{"compound": "α-cristobalite SiO2(101) with 4.9 single silanols per nm²", "system": "N atom (in Cl2H2MoNO; bonded to 2 H and Mo; donating an H bond to O) of the adsorbed product of the step O-MoOCl3* + NH3 → O-MoOCl2(NH2)* + HCl (earlier: MoOCl4 binds at O-H and loses Cl as HCl), coverage 0.61 per nm²", "method": "PBEsol ΔSCF on r2SCAN+rVV10 geometries", "remark": "not checked against measurements; the product may have lower forms; less sure, as electrons probably drifted into a level that the hole pulls down", "N 1s CLS relative to N coordinated to 3 H in an isolated NH3 molecule [eV]": -1.20}
{"compound": "α-Al2O3", "system": "C–N defect pair (C_Al–N_O), charge 0, atom: N with 1 C at 1.29 Å and 3 Al at 1.94 to 2.14 Å, part of the defect", "method": "r2SCAN ΔSCF", "remark": "such values missed their lab check", "N 1s core-level shift with respect to N_O in the -1 charge state [eV]": 3.46, "N 1s initial-state CLS vs. N_O (q = -1) [eV]": 3.50, "N 1s XPS shift due to final-state effects (referenced to nitrogen substituting for oxygen in the -1 charge state) [eV]": -0.04}
{"compound": "(-111)-oriented monoclinic ZrO2 after surface hydroxylation (4.5 × 10¹⁴ OH/cm² in bridging sites)", "system": "N atom (in C7H12NOZr; bonded to 2 C and Zr, and to Zr of the surface) of the adsorbed product of the step O-Zr(C5H5)(NMe2)2* + H2O → O-Zr(C5H5)(NMe2)(OH)* + HNMe2 (earlier: ZrCp(NMe2)3 binds at O-H and loses NMe2 as HNMe2), coverage 0.75 per nm²", "method": "PBEsol ΔSCF on r2SCAN+rVV10 geometries", "remark": "not checked against measurements; the product may have lower forms", "N 1s core-level shift relative to N bonded to 2 C and Zr in gas-phase ZrCp(NMe2)3 [eV]": -0.29}
{"compound": "beta-Si3N4", "space_group": "P63/m", "system": "Ge on Si's site next to interstitial H, charge -1, atom: N with 2 Si at 1.70 Å and 1 Ge at 2.03 Å, 1.8 Å from the defect", "method": "r2SCAN ΔSCF", "remark": "such values missed their lab check", "N 1s binding energy shift with respect to the corresponding site in the pristine bulk [eV]": -1.54, "N 1s core-level binding energy shift relative to the average over N sites in the perfect crystal [eV]": -1.44, "initial-state N 1s binding-energy shift with respect to the corresponding site in the pristine crystal [eV]": -1.17, "core-hole screening component of the nitrogen 1s XPS chemical shift vs. the same crystallographic site in the defect-free crystal [eV]": -0.37}
{"compound": "non-crystalline HfO2 carrying 6.7 OH per nm² of surface", "system": "N atom (bonded to 2 H and C, and to Hf of the surface; donating an H bond to O) of intact adsorbed aniline, coverage 0.84 per nm²", "method": "HSE06 ΔSCF on r2SCAN+rVV10 geometries", "remark": "not checked against measurements; one small patch, and a learned potential made the glass", "N 1s core-level shift (CLS) referenced to N bonded to 2 H and C in a free aniline molecule [eV]": -0.89}
{"compound": "Si3N4/Al0.25Ga0.75N (polar faces)", "system": "N atom (bonded to 2 Si at 1.64 to 1.65 Å with an angle of 151°; 3.8 Å from the defect's centre; 1.7 Å into the amorphous Si3N4 from the interface at the N face (000-1) of Al0.25Ga0.75N) at an N vacancy (charge -1; 1.4 Å into the amorphous Si3N4 from the interface at the N face (000-1) of Al0.25Ga0.75N) in a stack", "method": "r2SCAN ΔSCF on HSE06 geometries", "remark": "atoms' shifts narrowly missed their lab check; one small model of the interface", "N 1s chemical shift relative to the same atom in the absence of the defect [eV]": -2.47}
{"compound": "AlN", "system": "C–H defect pair (C_N–H_i), charge 0, atom: N with 4 Al at 1.87 to 1.89 Å, 3.2 Å from the defect", "method": "r2SCAN ΔSCF", "remark": "such values missed their lab check", "N 1s core-level shift relative to the perfect crystal [eV]": -0.04, "initial-state contribution to the N 1s core-level shift relative to the perfect crystal [eV]": -0.05, "screening contribution to the N 1s binding-energy shift with respect to the pristine crystal [eV]": 0.01}
{"compound": "bare amorphous InGaZnO4", "system": "N atom (in C10H30N5Ta; bonded to 2 C and Ta, and to Ga of the surface; one of 2 alike) of reacted Ta(NMe2)5 (split into C8H24N4Ta (on Ga and O) and C2H6N (on Ga)), coverage 0.86 per nm²", "method": "r2SCAN ΔSCF on r2SCAN+rVV10 geometries", "remark": "not checked against measurements; one small patch, and a learned potential made the glass; other products may be lower", "core-level N 1s binding-energy shift (relative to N bonded to 2 C and Ta in gaseous Ta(NMe2)5, the mean over its unlike such atoms) [eV]": 1.37, "initial-state part of the N 1s shift (relative to N bonded to 2 C and Ta in gaseous Ta(NMe2)5, the mean over its unlike such atoms) [eV]": 2.31, "final-state (screening) part of the N 1s shift (relative to N bonded to 2 C and Ta in gaseous Ta(NMe2)5, the mean over its unlike such atoms) [eV]": -0.94}